| formula | system | functional | remark | dNN(Sc–Ge) at q = +1 [angstrom] | Sc off-site displacement, q = +1 [angstrom] | dNN(Sc–Ge) at q = 0 [angstrom] | Sc off-site displacement, q = 0 [angstrom] | dNN(Sc–Ge) at q = -1 [angstrom] | Sc off-site displacement, q = -1 [angstrom] |
|---|---|---|---|---|---|---|---|---|---|
| zincblende Ge0.5Si0.5 | Sc-on-Si substitution | DD-RSH-CAM | this charge state isn't settled | 2.61 | 0.95 | 2.59 | 0.63 | 2.54 | 0.28 |